Relaxed structures from a DFT study of Ge on As's site at the As core of the 90° Shockley partial in GaAs (F-43m)

They can include metastable forms and reference structures, such as a clean host or a free molecule. Learned potentials proposed many of the starting structures, and made any amorphous part.

The defect in the dipole's cell (As287Ga288Ge, net moment 1 μB), relaxed in r2SCAN:
576
Lattice="19.6274 -19.6999 0.0151 21.968 19.6999 -0.0305 0 0 16.0337" pbc="T T T"
Ga 22.72 -15.991 0.01
As 15.679 -13.53 0.01
As 22.622 -13.536 0.007
Ga 17.998 -12.708 0.011
As 10.98 -10.253 0.021
As 17.968 -10.248 0.008
Ga 20.288 -9.432 0.006
As 20.323 -6.974 0.006
As 27.205 -6.986 -0.002
Ga 22.641 -6.151 0.002
Ga 29.51 -6.189 0.014
Ga 8.597 -6.12 0.016
Ga 15.702 -6.141 0.001
As 8.505 -3.66 0.017
As 15.828 -3.684 -0.003
As 22.762 -3.692 0.001
As 29.566 -3.734 0.002
Ga 3.81 -2.868 0.012
Ga 18.189 -2.87 0.001
As 18.528 -0.425 0
Ga 1.108 0.419 0.016
As 35.447 2.825 0.003
As 21.146 2.87 -0.006
As 14.356 3 -0.008
Ga 23.481 3.704 -0.011
Ga 37.752 3.711 -0.011
Ga 16.644 3.751 -0.003
As 30.599 6.108 0.029
As 16.711 6.185 0.005
As 23.586 6.161 -0.004
Ga 19.007 6.991 -0.003
Ga 25.918 6.972 -0.001
Ga 32.937 6.955 -0.003
As 12.134 9.411 -0.013
As 19.024 9.437 0.002
As 25.949 9.435 -0.003
Ga 14.432 10.204 0.028
Ga 21.322 10.264 -0.007
Ga 28.274 10.259 0.008
As 21.281 12.719 -0.01
As 28.247 12.726 -0.007
Ga 16.686 13.465 -0.008
Ga 23.583 13.542 -0.013
As 23.474 15.999 -0.023
Ga 18.847 16.796 -0.018
As 3.456 -0.415 0.07
Ga 7.9 0.414 0.063
Ga 30.589 3.619 0.072
As 14.406 12.638 0.07
Ga 31.885 -3.01 0.199
Ga 13.893 0.618 0.256
As 32.453 -0.62 0.72
Ga 11.633 0.614 1.316
As 34.74 -0.617 1.752
Ga 12.176 -6.056 1.945
As 12.237 -3.57 1.857
As 28.786 -0.472 1.933
Ga 24.322 0.423 1.929
As 10.968 2.934 1.898
Ga 8.703 7.016 1.947
As 16.983 -16.816 2.012
Ga 19.285 -15.983 2.015
As 19.17 -13.531 2.012
As 26.045 -13.502 1.989
Ga 14.468 -12.746 2.015
Ga 21.474 -12.71 2.009
As 14.465 -10.262 2.009
As 21.44 -10.257 2.007
As 28.307 -10.255 1.989
Ga 30.617 -9.503 2.001
Ga 9.816 -9.393 2.029
Ga 16.799 -9.434 2.014
Ga 23.742 -9.429 2.006
As 30.607 -7.077 2.005
As 16.839 -6.965 2.019
As 23.771 -6.978 2.004
As 9.828 -6.899 2.016
Ga 19.177 -6.153 2.012
Ga 26.077 -6.17 1.998
As 5.023 -3.67 2.025
As 19.304 -3.693 2.017
As 26.17 -3.715 1.994
Ga 35.108 -3.037 2.01
Ga 21.642 -2.859 2.001
Ga 28.478 -2.929 2.005
Ga 14.678 -2.816 1.98
As 21.965 -0.411 1.985
Ga 17.492 0.419 2.026
Ga 39.282 0.432 1.976
As 4.236 2.875 1.999
As 17.718 2.872 2.003
As 24.639 2.871 1.986
Ga 34.151 3.567 2.005
Ga 20.025 3.7 2.001
Ga 27.018 3.662 1.988
Ga 6.489 3.76 1.961
Ga 13.213 3.822 1.972
As 27.09 6.135 1.998
As 34.1 6.071 1.993
As 13.271 6.239 2.003
As 20.131 6.154 2.001
Ga 29.437 6.943 2.038
Ga 15.578 6.984 2.011
Ga 22.44 6.986 2
As 15.583 9.417 2.027
As 22.474 9.444 2
As 29.462 9.433 2.014
Ga 17.873 10.24 2.008
Ga 24.789 10.269 1.999
As 17.833 12.687 2.007
As 24.761 12.731 1.994
Ga 20.117 13.522 1.997
Ga 27.078 13.567 1.999
As 20.007 15.976 1.985
Ga 22.286 16.814 1.981
As 21.971 19.273 1.985
Ga 32.893 -6.298 2.114
Ga 7.343 -2.799 2.062
As 15.194 -0.402 2.062
Ga 4.641 0.429 2.062
As 31.706 2.767 2.129
As 32.854 -3.869 2.234
As 7.028 -0.344 2.201
Ga 31.038 0.383 2.441
As 11.756 -0.364 3.651
Ga 11.179 -2.758 3.915
As 38.085 -0.43 3.918
Ga 27.65 0.399 3.895
Ga 35.698 0.412 3.88
Ga 9.858 3.809 3.929
As 9.846 6.237 3.944
As 20.439 -16.822 4.018
Ga 22.727 -15.988 4.019
As 15.675 -13.542 4.014
As 22.617 -13.54 4.014
Ga 17.997 -12.717 4.014
Ga 24.908 -12.716 4.008
As 10.981 -10.264 4.025
As 17.971 -10.258 4.013
As 24.866 -10.272 4.008
Ga 27.161 -9.474 3.998
Ga 13.303 -9.391 4.005
Ga 20.289 -9.439 4.011
As 20.328 -6.982 4.01
As 27.16 -7.042 4.004
As 13.323 -6.9 3.984
Ga 29.47 -6.33 4.01
Ga 22.642 -6.152 4.006
Ga 15.679 -6.112 4.02
Ga 8.671 -6.009 4.026
As 29.459 -3.917 3.999
As 36.238 -3.77 4.034
As 22.761 -3.697 4.002
As 15.775 -3.644 4.03
As 8.695 -3.499 4.029
Ga 3.785 -2.88 4.019
Ga 18.159 -2.851 4.017
Ga 25.079 -2.875 3.996
As 3.451 -0.423 4.019
As 25.345 -0.422 3.97
Ga 1.129 0.425 3.998
Ga 20.865 0.422 4.018
As 28.151 2.825 4.021
As 14.289 2.877 3.96
As 21.156 2.872 4.002
As 35.416 2.856 3.994
As 7.574 2.997 3.988
Ga 16.587 3.688 4.002
Ga 23.492 3.702 3.993
Ga 37.751 3.698 3.978
As 16.685 6.139 4.013
As 23.598 6.164 3.999
Ga 32.939 6.94 4.006
Ga 12.138 7.021 4.004
Ga 18.986 6.962 4.005
Ga 25.93 6.983 3.999
As 12.129 9.446 4.009
As 19.014 9.413 4.007
As 25.971 9.456 3.999
Ga 14.44 10.197 4.038
Ga 21.312 10.249 4.005
Ga 28.3 10.301 4.008
As 21.274 12.705 4.001
As 28.305 12.786 3.998
Ga 16.689 13.481 4.019
Ga 23.574 13.53 3.996
As 23.457 15.986 3.988
Ga 18.852 16.817 3.982
As 18.512 -0.407 4.07
Ga 14.057 0.41 4.052
Ga 30.575 3.605 4.126
As 30.596 6.095 4.069
As 14.422 12.624 4.079
Ga 31.67 -3.043 4.24
Ga 8.059 0.61 4.274
As 31.151 -0.639 4.766
Ga 10.315 0.607 5.338
As 28.849 -0.622 5.762
As 34.78 -0.481 5.926
Ga 39.25 0.42 5.931
As 10.943 2.927 5.91
As 16.959 -16.824 6.017
Ga 19.269 -15.994 6.02
As 19.159 -13.539 6.022
As 26.044 -13.5 6.025
Ga 14.505 -12.704 6.019
Ga 21.466 -12.72 6.02
As 21.431 -10.265 6.018
As 28.309 -10.257 6.003
As 14.483 -10.234 6.006
Ga 30.612 -9.479 6.03
Ga 9.817 -9.396 6.029
Ga 16.814 -9.424 6.015
Ga 23.733 -9.441 6.01
As 30.604 -7.052 6.039
As 16.853 -6.964 6.01
As 23.756 -6.992 6.013
As 9.827 -6.903 6.027
Ga 19.187 -6.152 6.012
Ga 26.062 -6.2 6.012
Ga 12.173 -6.057 6.007
As 26.128 -3.755 6.011
As 5 -3.699 6.015
As 19.314 -3.696 6.008
As 12.226 -3.567 6.004
Ga 28.431 -3.027 5.989
Ga 21.653 -2.864 6.008
Ga 35.077 -2.945 6.019
Ga 7.309 -2.821 6.014
As 21.979 -0.417 6.014
Ga 4.477 0.427 6.049
Ga 24.303 0.435 5.995
As 4.233 2.883 6.011
As 17.698 2.865 6.011
As 24.622 2.881 6.006
Ga 13.234 3.722 5.971
Ga 20.019 3.689 6.004
Ga 26.984 3.692 6.002
Ga 34.233 3.685 6.037
Ga 6.497 3.762 6.019
As 20.126 6.147 6.009
As 13.258 6.167 5.992
As 27.08 6.156 6.011
As 34.153 6.15 6.01
Ga 8.708 7.008 5.965
Ga 15.558 6.961 6.017
Ga 22.439 6.975 6.004
Ga 29.422 6.974 6.043
As 15.576 9.399 6.037
As 22.471 9.434 6.006
As 29.456 9.452 6.018
Ga 17.871 10.221 6.012
Ga 24.787 10.254 6.004
As 17.84 12.665 6.011
As 24.753 12.715 5.999
Ga 20.117 13.528 6.002
Ga 27.068 13.544 5.997
As 20.007 15.986 5.991
Ga 22.287 16.824 5.991
As 21.978 19.285 5.966
Ga 32.9 -6.286 6.093
Ga 14.638 -2.787 6.056
As 6.765 -0.406 6.097
Ga 17.327 0.423 6.069
As 31.908 2.819 6.146
As 32.863 -3.854 6.175
As 14.93 -0.336 6.196
Ga 32.548 0.43 6.467
As 10.193 -0.392 7.656
Ga 10.821 -2.785 7.916
As 25.5 -0.421 7.935
Ga 27.901 0.406 7.913
Ga 35.923 0.387 7.89
Ga 9.872 3.777 7.929
As 20.431 -16.823 8.026
Ga 22.72 -15.991 8.027
As 15.678 -13.531 8.027
As 22.622 -13.536 8.024
Ga 17.998 -12.709 8.028
Ga 24.904 -12.675 8.017
As 10.98 -10.251 8.037
As 17.968 -10.248 8.025
As 24.879 -10.234 8.016
Ga 13.313 -9.416 8.015
Ga 20.288 -9.432 8.022
Ga 27.183 -9.433 8.007
As 20.324 -6.974 8.022
As 27.203 -6.988 8.017
As 13.353 -6.942 7.991
Ga 22.642 -6.151 8.019
Ga 29.508 -6.195 8.037
Ga 8.597 -6.12 8.033
Ga 15.702 -6.141 8.017
As 36.225 -3.795 8.007
As 8.505 -3.66 8.034
As 15.828 -3.684 8.013
As 22.764 -3.692 8.017
As 29.563 -3.742 8.033
Ga 3.81 -2.868 8.03
Ga 18.189 -2.87 8.018
Ga 25.086 -2.863 8.013
As 18.527 -0.425 8.017
As 38.225 -0.437 7.967
Ga 1.108 0.42 8.034
Ga 20.852 0.423 8
As 35.442 2.826 8.023
As 7.627 2.887 8
As 21.145 2.871 8.012
As 28.191 2.851 7.981
As 14.356 3.001 8.009
Ga 23.481 3.705 8.01
Ga 37.751 3.71 8.005
Ga 16.644 3.751 8.014
As 30.6 6.113 8.039
As 9.84 6.208 7.964
As 16.711 6.185 8.022
As 23.586 6.161 8.014
Ga 12.139 6.983 7.994
Ga 19.007 6.991 8.014
Ga 25.918 6.972 8.018
Ga 32.938 6.958 8.015
As 12.133 9.411 8.005
As 19.025 9.437 8.02
As 25.95 9.435 8.015
Ga 14.431 10.205 8.041
Ga 21.322 10.264 8.011
Ga 28.275 10.259 8.026
As 21.282 12.719 8.008
As 28.247 12.726 8.01
Ga 16.686 13.464 8.007
Ga 23.584 13.542 8.004
As 23.474 15.999 7.995
Ga 18.845 16.798 7.998
As 3.456 -0.415 8.087
Ga 7.901 0.414 8.081
Ga 30.593 3.628 8.096
As 14.404 12.639 8.083
Ga 31.874 -3.006 8.241
Ga 13.893 0.618 8.274
As 32.408 -0.61 8.75
Ga 11.633 0.615 9.334
As 34.711 -0.621 9.76
As 12.237 -3.57 9.873
Ga 24.326 0.423 9.949
As 10.968 2.934 9.915
As 16.98 -16.816 10.028
Ga 19.282 -15.983 10.032
As 19.168 -13.531 10.028
As 26.044 -13.503 10.006
Ga 14.469 -12.742 10.033
Ga 21.472 -12.711 10.026
As 14.467 -10.259 10.026
As 21.438 -10.258 10.023
As 28.306 -10.258 10.007
Ga 30.615 -9.504 10.018
Ga 9.817 -9.392 10.046
Ga 16.8 -9.432 10.031
Ga 23.74 -9.43 10.023
As 30.604 -7.081 10.027
As 16.84 -6.964 10.035
As 23.769 -6.98 10.022
As 9.828 -6.899 10.033
Ga 19.177 -6.152 10.028
Ga 26.075 -6.17 10.019
Ga 12.177 -6.055 9.962
As 5.024 -3.671 10.042
As 19.304 -3.692 10.033
As 26.171 -3.716 10.015
Ga 35.09 -3.042 10.025
Ga 21.643 -2.859 10.018
Ga 28.478 -2.925 10.041
Ga 14.678 -2.816 9.997
As 28.813 -0.475 9.964
As 21.967 -0.411 9.998
Ga 17.493 0.42 10.043
Ga 39.272 0.43 9.989
As 4.236 2.874 10.016
As 17.717 2.873 10.02
As 24.643 2.87 10.003
Ga 34.139 3.577 10.024
Ga 20.025 3.7 10.019
Ga 27.024 3.661 10.018
Ga 6.488 3.76 9.978
Ga 13.213 3.823 9.989
As 27.093 6.134 10.016
As 34.104 6.08 10.01
As 13.27 6.239 10.02
As 20.131 6.154 10.019
Ga 8.702 7.014 9.964
Ga 15.577 6.985 10.027
Ga 22.441 6.985 10.018
As 15.581 9.419 10.042
As 22.474 9.444 10.017
As 29.463 9.432 10.029
Ga 17.871 10.241 10.025
Ga 24.789 10.268 10.017
As 17.831 12.688 10.024
As 24.761 12.731 10.012
Ga 20.115 13.524 10.013
Ga 27.079 13.566 10.017
As 20.004 15.977 10.001
Ga 22.283 16.815 9.997
As 21.964 19.273 9.999
Ga 32.89 -6.298 10.127
Ga 7.343 -2.799 10.079
As 15.194 -0.401 10.079
Ga 4.641 0.429 10.079
As 31.712 2.785 10.131
Ga 29.44 6.942 10.056
As 7.028 -0.344 10.218
As 32.844 -3.881 10.262
Ga 31.067 0.402 10.548
As 11.757 -0.364 11.668
Ga 11.18 -2.758 11.932
As 38.075 -0.43 11.93
Ga 27.659 0.377 11.934
Ga 35.681 0.407 11.903
Ga 9.857 3.808 11.946
As 20.437 -16.823 12.034
Ga 22.725 -15.99 12.036
As 15.674 -13.543 12.031
As 22.615 -13.542 12.031
Ga 17.995 -12.718 12.031
Ga 24.905 -12.719 12.024
As 10.982 -10.26 12.043
As 17.97 -10.259 12.03
As 24.862 -10.276 12.025
Ga 27.157 -9.477 12.015
Ga 13.304 -9.388 12.022
Ga 20.289 -9.44 12.028
As 20.327 -6.983 12.027
As 27.155 -7.049 12.022
As 13.323 -6.898 12.001
Ga 29.461 -6.325 12.028
Ga 22.641 -6.153 12.024
Ga 15.68 -6.111 12.037
Ga 8.672 -6.009 12.043
As 29.469 -3.923 12.021
As 36.231 -3.766 12.049
As 22.759 -3.699 12.019
As 15.776 -3.643 12.046
As 8.695 -3.499 12.046
Ga 3.784 -2.88 12.035
Ga 18.16 -2.851 12.033
Ga 25.077 -2.875 12.016
As 3.448 -0.424 12.034
As 25.345 -0.424 11.983
Ga 1.126 0.424 12.012
Ga 20.869 0.421 12.034
As 28.164 2.814 12.039
As 14.289 2.877 11.977
As 21.157 2.871 12.018
As 35.409 2.856 12.009
As 7.573 2.997 12.005
Ga 16.587 3.689 12.019
Ga 23.495 3.699 12.011
Ga 37.743 3.697 11.994
As 16.684 6.141 12.029
As 9.846 6.236 11.961
As 23.599 6.162 12.016
Ga 32.94 6.945 12.024
Ga 12.138 7.022 12.021
Ga 18.985 6.963 12.022
Ga 25.932 6.983 12.017
As 12.129 9.446 12.027
As 19.012 9.414 12.023
As 25.971 9.455 12.016
Ga 21.31 10.25 12.021
Ga 28.302 10.298 12.025
As 21.272 12.706 12.017
As 28.305 12.784 12.015
Ga 16.684 13.485 12.035
Ga 23.573 13.531 12.013
As 23.456 15.986 12.004
Ga 18.844 16.818 11.997
As 18.514 -0.407 12.086
Ga 14.058 0.41 12.069
Ga 30.592 3.604 12.148
As 30.599 6.096 12.086
Ga 14.439 10.198 12.054
As 14.42 12.622 12.093
Ga 31.667 -2.983 12.252
Ga 8.06 0.61 12.292
Ge 31.182 -0.638 12.788
Ga 10.315 0.607 13.355
As 28.869 -0.616 13.791
Ga 39.247 0.419 13.944
As 10.943 2.927 13.927
As 16.955 -16.825 14.033
Ga 19.265 -15.996 14.036
As 19.158 -13.54 14.038
As 26.043 -13.501 14.041
Ga 14.507 -12.699 14.035
Ga 21.465 -12.721 14.037
As 21.429 -10.267 14.035
As 28.309 -10.258 14.019
As 14.485 -10.231 14.023
Ga 30.61 -9.477 14.047
Ga 9.817 -9.397 14.046
Ga 16.816 -9.422 14.032
Ga 23.731 -9.442 14.027
As 16.854 -6.962 14.027
As 23.754 -6.994 14.03
As 9.827 -6.903 14.045
Ga 19.187 -6.151 14.029
Ga 26.058 -6.2 14.027
Ga 12.173 -6.057 14.025
As 26.129 -3.759 14.027
As 5 -3.699 14.031
As 19.314 -3.696 14.025
As 12.227 -3.566 14.021
Ga 28.422 -3 13.992
Ga 21.652 -2.864 14.025
Ga 35.069 -2.938 14.037
Ga 7.309 -2.821 14.031
As 34.788 -0.475 13.964
As 21.981 -0.418 14.031
Ga 24.307 0.431 14.011
As 4.232 2.883 14.027
As 17.698 2.866 14.028
As 24.627 2.878 14.022
Ga 13.234 3.722 13.988
Ga 20.019 3.688 14.02
Ga 26.992 3.689 14.011
Ga 6.497 3.762 14.035
As 20.126 6.147 14.025
As 13.258 6.167 14.009
As 27.081 6.155 14.028
As 34.158 6.157 14.026
Ga 8.707 7.007 13.982
Ga 15.557 6.962 14.034
Ga 22.44 6.974 14.02
As 22.471 9.434 14.022
As 29.457 9.45 14.037
Ga 17.869 10.223 14.028
Ga 24.787 10.255 14.02
As 17.838 12.667 14.026
As 24.752 12.716 14.015
Ga 20.115 13.529 14.018
Ga 27.068 13.544 14.013
As 20.004 15.987 14.005
Ga 22.285 16.824 14.006
As 21.977 19.285 13.981
As 30.605 -7.052 14.052
Ga 32.903 -6.287 14.113
Ga 14.639 -2.787 14.073
As 6.764 -0.406 14.113
Ga 4.476 0.426 14.064
Ga 17.329 0.423 14.085
Ga 34.232 3.692 14.055
Ga 29.424 6.971 14.061
As 15.575 9.401 14.055
As 32.863 -3.866 14.172
As 14.932 -0.336 14.212
As 31.921 2.828 14.173
Ga 32.524 0.415 14.462
As 10.192 -0.392 15.672
Ga 10.82 -2.785 15.933
Ga 27.898 0.391 15.873
Ga 35.944 0.388 15.905
Ga 9.872 3.777 15.946
As 20.43 -16.823 16.042
Ga 24.904 -12.675 16.033
As 24.879 -10.233 16.033
Ga 13.312 -9.417 16.031
Ga 27.184 -9.431 16.022
As 13.353 -6.942 16.008
As 36.227 -3.795 16.02
Ga 25.084 -2.861 16.022
As 25.495 -0.42 15.962
As 38.241 -0.439 15.99
Ga 20.853 0.422 16.016
As 28.188 2.841 15.995
As 7.626 2.887 16.017
As 9.84 6.208 15.981
Ga 12.139 6.984 16.011
